DFT results

Formula  Symmetry  Case  Functional  Remark  Result
Sr2Ag2PAs  P-6m2, no. 187  at 1 GPa  PET-MAD-S 1.6+D3(BJ) (machine-learned potential)  -  lowest optical phonon at the zone centre (negative if imaginary) 63.93 cm⁻¹
SrGdAu2Ga2  P-3m1  -  MACE-MPA-0 (machine-learned potential)  -  volume 23.8 Å³ per atom
Sc2AgIn  Fm-3m  -  BEEF-vdW  -  calculated band gap 0.00 eV
Nb2Ag  C2/m, no. 12  -  WC  -  calculated band gap 0.00 eV
Al5P4Sb  Imm2  -  PET-OMAD-S (machine-learned potential)  without LO-TO splitting  highest zone-center phonon frequency 433 cm⁻¹
Mg2CdZnSeS3  Pm, no. 6  -  DD-r2SCANH  -  calculated band gap 3.77 eV
NbP2  C2/m  +1% biaxial strain in the (001) plane  SCAN+rVV10  -  energy relative to the unstrained cell 2.801 meV/atom; mean in-plane stress, positive in tension 3.200 GPa
BaIr2Cu  R3m  -3.6% biaxial strain in the (0001) plane, other dimensions held  r²SCAN  without LO-TO splitting  highest zone-center phonon frequency 245 cm⁻¹
CuCNTe  P6_3mc, no. 186  -  vdW-DF2  -  volume 26.0 Å³ per atom
Ba2Sn3PbO6  P1, no. 1  -  r²SCAN  -  formation energy -1.93 eV per atom
Lu4NO3  Pm-3m, no. 221  on the lattice of Sc4NO3  PBEsol  -  resistivity at 300 K 8.8 μΩ cm
Mg2ZnSSe2  Cmc2_1, no. 36  -  WC  doubtful: it includes the strain energy of another functional's geometry  formation energy -1.09 eV per atom
LuCr2Si2  I4/mmm, no. 139  -  PBEsol  -  net magnetic moment 0.00 μB per atom
AlB2N3  I-4m2, no. 119  at 6 GPa  PBE0-1/3  -  calculated band gap 6.05 eV
TiRh2Ge2  I4/mmm, no. 139  +3% biaxial strain in the (001) plane, other dimensions held  r2SCAN+rVV10  -  density of states within about 0.2 eV of the Fermi level 0.651 states/eV per atom
VFeF6  R-3, no. 148  +2% biaxial strain in the (0001) plane  MS-PBEl  -  density of states within about 0.2 eV of the Fermi level 0.606 states/eV per atom; spin polarisation near the Fermi level -100 %; largest spin moment on one atom 4.074 μB
Al2Se2Te  I4_1md, no. 109  -1.5% uniaxial strain along [100]  PBEsol  -  volume 27.7 Å³ per atom
LaTaGe  P4/nmm, no. 129  on the lattice of LaZrGe  r²SCAN  -  density of states within about 0.2 eV of the Fermi level 0.833 states/eV per atom; Drude plasma energy (mean over directions) 2.440 eV; Drude plasma energy (in the basal plane) 2.693 eV; Drude plasma energy (along c) 1.831 eV; resistivity times mean free path, ρλ (mean over directions) 30.73 10⁻¹⁶ Ω m²; resistivity times mean free path, ρλ (in the basal plane) 26.39 10⁻¹⁶ Ω m²
MgMnPt4Au2N2  I4/mmm, no. 139  -  PET-OMat-S (machine-learned potential)  not the ground state  elastic constant C44 38.72 GPa; Poisson's ratio (Hill average) 0.407
ScHfIrAg  F-43m  -  rSCAN  -  volume 18.2 Å³ per atom
HfMnAu4  P4/mmm  -  HSE06  -  density of states within about 0.2 eV of the Fermi level 0.260 states/eV per atom; spin polarisation near the Fermi level 16.70 %; shear modulus (Hill average) 45.73 GPa; Young's modulus (Hill average) 123.9 GPa; elastic constant C11 164.2 GPa; elastic constant C12 143.6 GPa
Pt2CuAl  I4/mmm, no. 139  -  PBEsol  without LO-TO splitting  highest zone-center phonon frequency 291 cm⁻¹
Li2CdSnBr6  R3, no. 146  +1.5% biaxial strain in the (10-10) plane  PBEsol  without LO-TO splitting  highest zone-center phonon frequency 235 cm⁻¹
CaPd2As4  I4/mmm, no. 139  -  PET-MAD-S 1.6 (machine-learned potential)  -  formation energy -0.39 eV per atom